Simulation summary

HSE06 ΔSCF on r2SCAN+rVV10 geometries gives a Si atom (bonded to 4 Cl, and to 2 N of the surface) of intact adsorbed SiCl4 on (10-10)-oriented β-Si3N4 with surface concentrations of 4.5 × 10¹⁴ NH2/cm² and 4.5 × 10¹⁴ NH/cm² (coverage 0.76 × 10¹⁴ cm⁻²) (remark: its lab check passed, but had no case like this) a core-level Si 2p3/2 binding energy (from the vacuum level of the adsorbate-free surface, calibrated to one measured line) of 106.99 eV and a core-level Si 2p3/2 binding-energy shift (relative to the substrate's own line) of 1.40 eV. DD-PBE0 on HSE06 geometries gives S on O's site next to Sc on Hf's site in monoclinic HfO2 in P21/c (charge 0, spin 1/2, on the O site with 3 Hf at a mean 2.08 Å, about C1 symmetry) (remark: this charge is never the stable one) a net spin on all the Hf atoms of 0.02 electrons, a net spin on all the O atoms of 0.43 electrons, a net spin on all the S atoms of 0.54 electrons and a net spin on all the Sc atoms of 0.02 electrons. rev-vdW-DF2 predicts that the band of the O-H stretch of weakly hydrogen-bonded OH bonded to Si (one mode per cell) at the reacting site before the step Zn-O-H* + Hf(NMe2)4 → Zn-O-Hf(NMe2)3* + HNMe2 (earlier: ZnMe2 binds at O-H and loses Me as CH4, then H2O replaces the grafted group's Me with OH, releasing CH4) on α-cristobalite SiO2(101) with 4.9 single silanols per nm² (1.6 nm² cell) (remark: not checked against measurements) has an infrared intensity (per cell, field normal to the surface) of 17 km/mol. rev-vdW-DF2 gives (CH3)2NNH2* dissociation into N(CH3)2* and NH2* on Br-precovered Mo(110) (5.3 Br/nm²) (1.12 nm² surface supercell) (remark: this method missed its lab check on clean surfaces' barriers; the layer rearranges into a higher form than its reference, and a lower one may exist) an activation barrier from the adsorbed reactant of 0.44 eV and an energy of the transition state less that on the clean surface, both relative to the gas of 0.77 eV. r2SCAN+rVV10//rev-vdW-DF2 predicts that Ni(C2H4)Cl* → NiCl* + C2H4* on Al-terminated NiAl(100) (remark: the same calculation in rev-vdW-DF2 missed its lab check) has an activation barrier from the adsorbed reactant of 0.65 eV. r2SCAN+rVV10//rev-vdW-DF2 predicts that the reaction Rh(EtCp)(cod)* → Rh(cod)* + (EtCp)* on Rh(111) precovered with 1.3 (EtCp) per nm² (1.57 nm² cell, cod: 1,5-cyclooctadiene) (remark: the same calculation in rev-vdW-DF2 missed its lab check on clean surfaces' barriers; the energy of spin polarization is rev-vdW-DF2's; the path may rise further; any barrier to entering the layer is left out; only an estimate, as no saddle converged; the slab's lower magnetic state isn't used) has an energy of the transition state relative to the gas-phase reactant of -0.69 eV. HSE06 hybrid DFT gives Fe on Y's site in cubic Y2O3 in Ia-3 (charge -1, spin 2, on the Y site with 6 O at a mean 2.28 Å, about Ci symmetry, nucleus: O with 1 Fe at 2.23 Å and 3 Y at 2.24 to 2.30 Å, 2.23 Å from the atom with the most spin, mean of 2 alike) a principal ¹⁷O hyperfine value (smallest in size) of -5.57 MHz, a principal ¹⁷O hyperfine value (middle in size) of -5.85 MHz, a principal ¹⁷O hyperfine value (largest in size) of -9.50 MHz and a core-polarization part of the isotropic ¹⁷O hyperfine coupling of 1.14 MHz. rev-vdW-DF2 predicts that the reaction SiH4* + Cl* → SiH3* + HCl* on Si-terminated NbSi2(10-12) precovered with 9.1 Cl per nm² (1.53 nm² surface supercell) (remark: the layer has a lower arrangement that the search missed; the barrier may be too high, as the path starts above the reactants' lowest state; the surface itself rearranges; the layer rearranges into a higher form than its reference, and a lower one may exist; the search may have missed a lower arrangement of the layer; may include a further rebuilding of the surface) has a Si-H distance in the transition state (breaking bond) of 1.99 Å, a H-Cl distance in the transition state (forming bond) of 1.56 Å, a magnitude of the transition state's imaginary frequency (rigid slab) of 839 cm-1, a net Bader charge on the adsorbate in the transition state of -0.20 e and a zero-point correction to the forward barrier of -0.08 eV. r2SCAN meta-GGA predicts that Ta substituting for Si at an undissociated 60° dislocation in Si (elemental silicon) in Fd-3m, #227 (Burgers vector 1/2⟨110⟩, line along ⟨110⟩, glide plane (111), core structure: glide set, with a 5/7 ring and its core atoms paired along the line, one defect per 15.4 Å of line) (remark: this method missed its lab check) has a binding energy to the dislocation (positive if they attract, Fermi level 0.21 eV above the valence band) of 1.94 eV and a binding energy to the dislocation (positive if they attract, Fermi level 0.34 eV above the valence band) of 1.81 eV. r2SCAN+rVV10 gives the cobalt interstitial in Al4Sb3As in P-43m, #215 (alloy with an ordered atomic arrangement) a Bader charge of the Co atom (defect charge +1) of 0.19 e and a Bader charge of the Co atom (defect charge 0) of 0.00 e. RPBE on rescaled rev-vdW-DF2 geometries predicts that outward oxygen transport at the (0001)-oriented titanium surface (oxygen at 1.9 atoms per nm², moving from its lowest energy minimum at depths of 2.15 to 4.3 Å to its lowest at depths up to 2.15 Å) (remark: the same calculation in rev-vdW-DF2 missed its lab check; magnetic, but relaxed without spin; a lower route may have been missed) has an overall barrier (without zero-point energy) of 2.13 eV. LAK on r2SCAN geometries gives a Ga atom (bonded to 4 O; 3.94 Å from the defect) at an O vacancy with one H 3.0 Å away (charge -1; as H on metal; the missing O was bonded to 1 In and 2 Zn; the metals nearest to the vacant site are In at 1.5 Å, Zn at 1.7 Å, Zn at 2.6 Å, Ga at 3.1 Å and Zn at 3.1 Å) in amorphous multicomponent oxide with In, Ga and Zn cations in a mole ratio of 1:1:4 (remark: such values missed their lab check; a learned potential made the glass; metals trap two of the electrons, and in HSE06 such forms are almost never as stable as charge +1) a quadrupole coupling C_Q of ⁷¹Ga of -13.8 MHz. transition-state theory with Eckart tunneling on r2SCAN-D4//ωB97X-D3(BJ) gives the gas-phase ligand exchange TaF5 + GeH4 → TaHF4 + GeH3F (remark: not checked against measurements) a log10 of the rate constant in cm³ molecule⁻¹ s⁻¹ (100 °C, high-pressure limit) of -26.7, a log10 of the rate constant in cm³ molecule⁻¹ s⁻¹ (200 °C, high-pressure limit) of -23.6, a log10 of the rate constant in cm³ molecule⁻¹ s⁻¹ (300 °C, high-pressure limit) of -21.7 and a log10 of the rate constant in cm³ molecule⁻¹ s⁻¹ (400 °C, high-pressure limit) of -20.3. r2SCAN ΔSCF on r2SCAN+rVV10 geometries gives a C atom (in C2H4; bonded to 2 H and C, and to Si of the surface) of reacted C2H4 (inserted into a surface Ge-Si bond) on Si0.5Ge0.5(100)-(2×1) slab whose dimer atoms each carry one Cl (coverage 0.82 × 10¹⁴ cm⁻²) (remark: not checked against measurements; one random arrangement of the alloy; other products may be lower) a core-level C 1s binding-energy shift (relative to C bonded to 2 H and C in gaseous C2H4) of -1.18 eV, an initial-state part of the C 1s shift (relative to C bonded to 2 H and C in gaseous C2H4) of 1.33 eV and a final-state (screening) part of the C 1s shift (relative to C bonded to 2 H and C in gaseous C2H4) of -2.51 eV. r2SCAN on HSE06 geometries gives nickel on the zirconium site in monoclinic zirconium(IV) oxide in P2_1/c, #14 (charge -1, spin 1/2, about C1 symmetry, nucleus: O with 1 Ni at 1.86 Å and 2 Zr at 2.07 to 2.08 Å, 1.86 Å from the atom with the most spin) (remark: in a test radical the isotropic part was over 25% off the all-electron value) an isotropic ¹⁷O hyperfine coupling a of -6.69 MHz and an axial ¹⁷O hyperfine coupling b (A∥ = a + 2b) of 4.51 MHz. r2SCAN meta-GGA gives Si substituting for Zr in amorphous Ni50Zr50 (mean across local environments, one per site) (remark: this method missed its lab check; a learned potential made the glass; some hops differ from the host atom's; only 1 site gave a value; sites were chosen for an easy hop of the host's atom) an activation energy of the vacancy hop relative to Zr's own (barrier difference less binding) of 0.44 eV. PBEsol (partly with r2SCAN force constants) + T-matrix and Boltzmann transport predicts that arsenic on the aluminum site in wurtzite aluminium nitride in P6_3mc, #186 (defect charge -1, spin moment 1 μB, 1×10²⁰ defects per cm³, phonon-electron scattering not included) (remark: the same calculation in r2SCAN missed its lab check on dopants that give free carriers; the defect's scattering is probably a little low; leaves out scattering by the defect's spin or reorientation; from a small supercell, whose images affect the defect strongly) has a mean phonon-defect scattering rate (2 THz) of 5.3 ns⁻¹, a mean phonon-defect scattering rate (3 THz) of 260 ns⁻¹, a mean phonon-defect scattering rate (4 THz) of 220 ns⁻¹, a mean phonon-defect scattering rate (6 THz) of 150 ns⁻¹, a mean phonon-defect scattering rate (8 THz) of 150 ns⁻¹ and a mean phonon-defect scattering rate (12 THz) of 130 ns⁻¹. RPBE gives a single S adatom on Ta(100) (remark: not checked against measurements) an adsorption energy from the free atom (negative if bound) of -6.602 eV. G0W0@ωB97X-D3(BJ)//ωB97X-D3(BJ) gives gaseous BMe2(OAc) (name: (acetato)dimethylborane) (remark: not checked against measurements) a binding energy of occupied level 14 (counted from the highest, with levels of like energy grouped) of 21.8 eV, a binding energy of occupied level 15 (counted from the highest, with levels of like energy grouped) of 22.7 eV, a binding energy of occupied level 16 (counted from the highest, with levels of like energy grouped) of 25.2 eV, a binding energy of occupied level 17 (counted from the highest, with levels of like energy grouped) of 31.0 eV and a binding energy of occupied level 18 (counted from the highest, with levels of like energy grouped) of 35.0 eV. rev-vdW-DF2 predicts that c-C(CH3)(SiCl2)CHCHCHCH adsorbed on HfSi(210) with Si termination (cell axes b < c < a) (remark: this method missed its lab check) has a formation energy (against CH4(g), SiH4(g), HCl(g) and H2(g)) of 2.58 eV. r2SCAN+rVV10 predicts that the reaction Pt(MeCp)Me3 → Pt(MeCp)Me2* + Me* (dissociative adsorption) on adsorbate-free Cu(111) (surface cell area 0.88 nm²) (remark: crowded by its periodic images) has a Bader charge of the reacting Cu atom at the transition state of 0.16 e, a Bader charge of the reacting Pt atom at the transition state of 0.23 e and a Bader charge of the reacting C atom at the transition state of -0.36 e. LAK on r2SCAN geometries gives C-substituted AlAs (F-43m, 1.56% C occupancy on the As site, 3.4×10²⁰ cm⁻³) (periodic charge-neutral doping, pristine r2SCAN lattice constants, SOC not included) (remark: not checked against measurements) a number of free holes per dopant of 1. r2SCAN meta-GGA gives the vacancy–hydrogen complex (V_Si–H_i) in zircon (ZrSiO4) (charge -3, C1 but nearly Cs symmetry, local vibrational mode: the only one, mainly a stretch of O-H) (remark: the neighbours' giving way would lower it by roughly 1%) an anharmonic fundamental wavenumber (along this mode alone) of 3234 cm-1, an anharmonic first-overtone wavenumber of 6223 cm-1, an anharmonic fundamental wavenumber (with D in place of H) of 2402 cm-1, an anharmonic H/D wavenumber ratio of 1.346 and an anharmonic change of the wavenumber (from the harmonic one) of -6.5 %. RPBE//r2SCAN+rVV10 predicts that the removal of one surface atom as WOF4(g) on W(110) + 0.5 ML O (2×1, 3-fold hollow) + 21.2 F(ads) per nm² (surface unit cell of 1.13 nm²) (remark: not checked against measurements; a rebuilt layer, which a real surface needn't reach; an upper bound) has a removal energy (at the easiest site found, with any ligands taken from the surface) of -0.54 eV. r2SCAN on HSE06 geometries predicts that the lithium–vacancy complex (Li_Ga–V_O) in monoclinic gallium sesquioxide (charge -1, spin 1/2, on the O site with 3 Ga at a mean 1.91 Å and the Ga site with 6 O at a mean 2.00 Å, about C1 symmetry, nucleus: O with 3 Ga at 1.85 to 1.91 Å, 3.45 Å from the atom with the most spin) (remark: this charge is never the stable one; in a test radical the isotropic part was over 25% off the all-electron value) has an isotropic ¹⁷O hyperfine coupling a of -14.4 MHz and an axial ¹⁷O hyperfine coupling b (A∥ = a + 2b) of -2.45 MHz. r2SCAN meta-GGA gives interstitial Ar in Ni2Si in Pnma (most stable site, Ar takes a site of Si and pushes that atom out, Ar next to 9 Ni and 1 Si, host Si/Ni displaced off the lattice sites) a Bader charge of Ar of -0.18 e and a Bader volume of Ar of 13.7 Å³. r2SCAN+rVV10 gives the removal of one surface atom as NbF5(g) on initially bare Nb(110), after adsorbing 13.0 F per nm² (0.92 nm² cell) (remark: not checked against measurements; an upper bound) a removal energy (at the easiest site found, with any ligands taken from the surface) of 8.70 eV. r2SCAN+rVV10 predicts that the etch step *RuF4 + *F → RuF5(g) (the Ru is an adatom, and takes F from the terrace) on RuAl(110) with 1.0 F per nm² on its terrace (1.00 nm² cell) (remark: not checked against measurements; its electronic state is in doubt; r2SCAN+rVV10's magnetism here may be an artefact) has a reaction energy (to the adsorbed product in its lowest form found) of 1.12 eV. transition-state theory on HSE06-D3(BJ)//r2SCAN+rVV10 gives the reaction C2H5* → H* + C2H4(g) (β-hydride elimination; the group's β H atom goes to the In atom that bore the alkyl) at two neighbouring top atoms (In-C2H5 and In-H) on InN(0001) surface with spectator H adatoms away from the reaction site (0.75 ML H coverage, 1.30 nm² surface cell) (remark: not checked against measurements; the products lie above the transition state) a log10 of the rate constant of crossing the barrier in s⁻¹ (400 °C) of 4.3, a log10 of the rate constant of crossing the barrier in s⁻¹ (550 °C) of 5.8 and a log10 of the rate constant of crossing the barrier in s⁻¹ (700 °C) of 6.9. r2SCAN meta-GGA gives an O atom (bonded to 2 In and 2 Zn; 3.02 Å from the defect) at an O vacancy (charge 0; the missing O was bonded to 1 Ga and 3 Zn; nearest metals Zn at 1.2 Å, Ga at 1.9 Å, Zn at 2.3 Å, Zn at 2.6 Å and Zn at 3.6 Å) in amorphous In-Ga-Zn oxide (In:Ga:Zn = 2:1:2) (remark: such values missed their lab check; a learned potential made the glass) a quadrupole coupling C_Q of ¹⁷O of 3.59 MHz and a field-gradient asymmetry η of 0.60. LAK with a full core hole on r2SCAN geometries gives an O atom (neighbours Ga at 1.77 Å (which has 3 O), Ga at 1.83 Å (4 O), Zn at 2.08 Å (5 O); 3.12 Å from the defect) at an O vacancy (charge +2; the missing O was bonded to 1 In, 1 Ga and 1 Zn; nearest metals In at 2.1 Å, Ga at 2.4 Å, Zn at 2.7 Å, Ga at 3.6 Å and Ga at 3.7 Å) in amorphous InGaZnO4 (cooled at 3 K/ps) (remark: such values missed their lab check; a learned potential made the glass; includes a lasting rearrangement of the glass) a shift of the onset of the O K-edge absorption (relative to the same atom without the defect) of -1.52 eV and a shift of the centroid of the O K-edge absorption (relative to the same atom without the defect) of -0.23 eV. ωB97X-D3(BJ) gives the protolysis transition state (Co(CH2CHCH2)(CO)3 + CH3CH(CH3)OH → Co(CH3CH(CH3)O)(CO)3 + CH3CHCH2, gas phase) (on the S = 0 spin surface) a H-C distance (forming bond) of 1.39 Å and a H-C Mayer bond order (forming bond) of 0.55.